Calculated properties

compound & space group & functional & calculated band gap [eV] & observed \\
\hline
ZnS (zinc sulphide) & P6_3/mmc, No. 194 & r²SCAN & 0.82 & ZnS (β, F-43m): band gap 3.6 eV (0 K) \\